Calculated properties

When ReOsGaAl$_{2}$Si(1 1 0) surface in #5 is calculated with DFT (r2SCAN) (remark: may be polar), the surface energy is 2.20 J/m².
We ran DFT (r2SCAN) on Co$_{3}$RhSn$_{3}$Ge$_{3}$Te$_{6}$(3$\bar{1}$$\bar{2}$4) surface in #146 (NM calculation) (remark: may be polar) and found that its surface energy is 0.85 J/m².
When K$_{6}$O(1 1 0) surface in #139 is calculated with DFT (r2SCAN), the surface energy is 0.14 J/m².
We ran DFT (r2SCAN) on BaMg$_{3}$Zn$_{2}$(10$\bar{1}$0) surface in #191 and found that its surface energy is 0.70 J/m².
We ran r2SCAN+rVV10 on Rb$_{2}$TlP$_{7}$(1 0 0) surface in #1 (remark: perhaps lowered by a distortion) and found that its surface energy is 0.22 J/m².
We ran DFT (r2SCAN) on La$_{3}$Ga$_{5}$O$_{12}$(1 0 0) surface in #230 and found that its surface energy is 1.29 J/m².
We ran r2SCAN+rVV10 on WBSe$_{3}$(11$\bar{2}$0) surface in #160 and found that its surface energy is 1.50 J/m².
When HfNi$_{3}$(1 1 1) surface in #221 (NM calculation) is calculated with DFT (r2SCAN), the surface energy is 2.15 J/m².
When Mo$_{3}$Sb$_{4}$AsTe$_{2}$(1 0 0) surface in #139 is calculated with r2SCAN+rVV10 (remark: may be polar), the surface energy is 1.33 J/m².
We ran DFT (r2SCAN) on ThCuPSe(10$\bar{1}$2) surface in #156 and found that its surface energy is 0.60 J/m².
We ran DFT (r2SCAN) on Pb$_{3}$Sb$_{4}$O$_{9}$(10$\bar{1}$1) surface in #146 and found that its surface energy is 0.23 J/m².
When TbY$_{3}$O$_{6}$(1 1 1) surface in #206 is calculated with DFT (r2SCAN), the surface energy is 1.07 J/m².
When Lu$_{7}$BiMo$_{4}$O$_{24}$($\bar{2}$ 1 1) surface in #1 is calculated with r2SCAN+U, the surface energy is 0.91 J/m².
When SrClF$_{3}$(11$\bar{2}$2) surface in #187 is calculated with DFT (r2SCAN), the surface energy is 0.37 J/m².
We ran DFT (r2SCAN) on CaIn$_{4}$Se$_{7}$(2 0 1) surface in #5 and found that its surface energy is 0.38 J/m².
When Ca$_{7}$YPd$_{8}$(1 1 1) surface in #221 is calculated with DFT (r2SCAN), the surface energy is 0.93 J/m².
When Cs$_{2}$Au$_{3}$Br(0001) surface in #164 is calculated with r2SCAN+rVV10, the surface energy is 0.42 J/m².
When Ti$_{5}$In$_{3}$(10$\bar{1}$0) surface in #193 is calculated with DFT (r2SCAN), the surface energy is 1.32 J/m².
When HgCdAs$_{2}$P$_{2}$(0 0 1) surface in #76 is calculated with DFT (r2SCAN) (remark: may be polar), the surface energy is 0.60 J/m².
We ran DFT (r2SCAN) on anti-CdI2-type Ta$_{2}$C(01$\bar{1}$1) surface and found that its surface energy is 2.68 J/m².
When ScGaO$_{3}$(1 0 0) surface in #12 is calculated with DFT (r2SCAN), the surface energy is 0.68 J/m².
We ran DFT (r2SCAN) on TlRhSe$_{2}$(0001) surface in #166 (alt. termination) and found that its surface energy is 0.44 J/m².
We ran DFT (r2SCAN) on MgBeS$_{2}$(1 0 0) surface in #33 and found that its surface energy is 0.58 J/m².
When the (100) surface of Bi2SeS2 in Pnma is calculated with r2SCAN+rVV10, the surface energy is 0.26 J/m².
We ran DFT (r2SCAN) on L12-ordered AgAu$_{3}$(1 1 1) surface and found that its surface energy is 0.91 J/m².
When Zn$_{2}$I$_{3}$Br$_{3}$(1 1 $\bar{1}$) surface in #5 is calculated with DFT (r2SCAN) (remark: may be polar), the surface energy is 0.21 J/m².
When OsBeGe(0 0 1) surface in #107 is calculated with DFT (r2SCAN) (remark: may be polar), the surface energy is 1.84 J/m².
We ran r2SCAN+D4 on Pt$_{5}$Te$_{6}$(0001) surface in #166 and found that its surface energy is 0.28 J/m².
We ran DFT (r2SCAN) on Y$_{2}$MoRu$_{3}$(10$\bar{1}$1) surface in #166 and found that its surface energy is 1.85 J/m².
When the (11-1) surface of wolframite InTaO4 in P2/c is calculated with DFT (r2SCAN), the surface energy is 1.07 J/m².
We ran DFT (r2SCAN) on TlAgZn$_{2}$As$_{2}$S$_{6}$(1 1 2) surface in #121 (remark: may be polar) and found that its surface energy is 0.38 J/m².
We ran DFT (r2SCAN) on CoZnInGa(0 0 1) surface in #102 (NM calculation) and found that its surface energy is 1.28 J/m².